[r²SCAN+rVV10] Sn0.56In0.2Si0.15Ga0.09O1.855 glass (remark: a learned potential made the glass; this method failed its lab check; its conductivities tend to be low): Allen–Feldman thermal conductivity κ_AF at T = 600 K = 0.841 W m-1 K-1
[hybrid DFT (HSE06)] silicon aluminum tantalum oxynitride glass (Al/(Si+Al+Ta) = 0.21, Ta/(Si+Al+Ta) = 0.15, N/(N+O) = 0.38) (remark: a learned potential made the glass): computed E_gap (incl. tail states) = 3.481 eV
[DFT (r2SCAN)] Fe0.67Mo0.1Al0.08B0.15 glass (remark: a learned potential made the glass): harmonic specific heat at 500 K = 0.464 J g⁻¹ K⁻¹, harmonic specific heat at 600 K = 0.471 J g⁻¹ K⁻¹
[r²SCAN+rVV10] Te–O glass (33.3 at.% Te and 66.7 at.% O) (remark: a learned potential made the glass; this method failed its lab check; its conductivities tend to be low): Allen–Feldman (AF) thermal conductivity at room temperature = 0.529 W m-1 K-1, thermal diffusivity a (T = 300 K) = 0.254 mm²/s
[r²SCAN+rVV10] Sn0.58Zn0.23In0.19Ox glass (remark: a learned potential made the glass): minimum thermal conductivity κ_min at room temperature from the Cahill model = 0.95 W m-1 K-1, Cahill-Pohl minimum thermal conductivity at high temperature = 1.1 W m-1 K-1, longitudinal sound speed c_L = 5.24 km/s, transverse elastic wave velocity = 2.64 km/s
[r²SCAN+rVV10] Zr0.67Ti0.33O2 glass (remark: a learned potential made the glass): average BEC of O = -2.60 e, average BEC of Ti = 4.92 e, average BEC of Zr = 5.33 e
[hybrid DFT (HSE06)] amorphous Hf2Si2O5N2, La on Hf's site (remark: this method missed its lab check in oxides; a learned potential made the glass; only 2 of 6 sites gave a value): 1σ site-to-site variation in the vertical trap level above E_V, charge state change -1 to 0 = 0.04 eV
[r²SCAN+rVV10] Si0.67B0.19Al0.08Ca0.06O1.805 glass (remark: a learned potential made the glass): longitudinal sound speed c_L = 5.69 km/s, transverse elastic wave velocity = 3.35 km/s
[hybrid DFT (HSE06)] Ca–Mg–Si–O glass (10 at.% Ca, 10 at.% Mg, 20 at.% Si and 60 at.% O), Fe-on-Mg substitution, site-averaged (remark: this method missed its lab check; a learned potential made the glass; HSE06 spreads holes too much in silica; only 2 of 6 sites gave a value): vertical transition level (+2 → +1) relative to the valence band maximum = 2.00 eV, vertical charge transition level below the CBM, charge +2 to +1 = 3.82 eV, vertical transition level (0 → -1) relative to the valence band maximum = 6.30 eV, vertical charge transition level below the CBM, charge 0 to -1 = -0.68 eV
[DFT (r2SCAN)] W0.63Ir0.37 glass (remark: a learned potential made the glass; some cells are partly ordered): harmonic specific heat at 100 K = 0.0970 J g⁻¹ K⁻¹, harmonic specific heat at 150 K = 0.115 J g⁻¹ K⁻¹, harmonic specific heat at 200 K = 0.122 J g⁻¹ K⁻¹, harmonic specific heat at 250 K = 0.126 J g⁻¹ K⁻¹, harmonic specific heat at room temperature = 0.128 J g⁻¹ K⁻¹, harmonic specific heat at 400 K = 0.130 J g⁻¹ K⁻¹
[r²SCAN with HSE06's shift] La0.54Al0.46O1.5 glass (remark: a learned potential made the glass): computed E_Tauc = 5.616 eV, RI at 633 nm = 1.897
[r²SCAN+rVV10] amorphous Hf88Te12 oxide (remark: a learned potential made the glass): minimum thermal conductivity κ_min at room temperature from the Cahill model = 0.84 W m-1 K-1, Cahill-Pohl minimum thermal conductivity at high temperature = 0.92 W m-1 K-1, longitudinal sound speed c_L = 4.41 km/s, transverse elastic wave velocity = 2.33 km/s
[r²SCAN+rVV10] amorphous Si78N17O5 at 2.291 g/cm³ (remark: a learned potential made the glass): scalar pressure P = -3.1 GPa
[r²SCAN+rVV10] amorphous Zn50Ga23Sn15W12 oxide (remark: a learned potential made the glass): mass density (ρ) = 6.03 g/cm3
[DFT (r2SCAN)] amorphous Ni71Nb29 (remark: a learned potential made the glass; some cells are partly ordered): harmonic specific heat at 500 K = 0.354 J g⁻¹ K⁻¹, harmonic specific heat at 600 K = 0.357 J g⁻¹ K⁻¹
[r²SCAN+rVV10] amorphous Si38Ba35B27 oxide (remark: a learned potential made the glass): longitudinal sound speed c_L = 4.24 km/s, transverse elastic wave velocity = 2.14 km/s
[r²SCAN with HSE06's shift] amorphous Zn53Sn47 oxide (remark: a learned potential made the glass): RI at 633 nm = 2.074
[r²SCAN+rVV10] Hf0.41Si0.32Al0.27O1.865 glass (remark: a learned potential made the glass; this method failed its lab check; its conductivities tend to be low): Allen–Feldman (AF) thermal conductivity at room temperature = 0.696 W m-1 K-1, thermal diffusivity a (T = 300 K) = 0.318 mm²/s
[r²SCAN+rVV10] Zr0.47La0.28Y0.25O1.735 glass (remark: a learned potential made the glass; this method failed its lab check; its conductivities tend to be low): Allen–Feldman thermal conductivity κ_AF at T = 100 K = 0.436 W m-1 K-1, Allen–Feldman thermal conductivity κ_AF at T = 150 K = 0.605 W m-1 K-1, Allen–Feldman thermal conductivity κ_AF at T = 200 K = 0.721 W m-1 K-1, Allen–Feldman thermal conductivity κ_AF at T = 250 K = 0.799 W m-1 K-1, Allen–Feldman thermal conductivity κ_AF at T = 400 K = 0.914 W m-1 K-1, Allen–Feldman thermal conductivity κ_AF at T = 500 K = 0.947 W m-1 K-1
[r²SCAN+rVV10] Ge0.05Sb0.17Se0.78 glass (remark: a learned potential made the glass): harmonic specific heat at 500 K = 0.286 J g⁻¹ K⁻¹, harmonic specific heat at 600 K = 0.287 J g⁻¹ K⁻¹
[r²SCAN+rVV10] silicon yttrium oxynitride glass (Y/(Si+Y) = 0.3, N/(N+O) = 0.31) (remark: a learned potential made the glass): ε_∞ = 3.35, static dielectric constant = 9.99
[r²SCAN+rVV10] Hf0.54Sc0.25Zr0.21O1.875 glass (remark: a learned potential made the glass): mass density (ρ) = 7.43 g/cm3
[DFT (r2SCAN)] Hf0.75Lu0.25O1.875 glass (remark: a learned potential made the glass): static dielectric constant = 18.259
[r²SCAN+rVV10] In2O3–SnO2–ZnO glass (69.1 mol% In2O3, 14.1 mol% SnO2, 16.7 mol% ZnO) (remark: a learned potential made the glass): mass density (ρ) = 6.79 g/cm3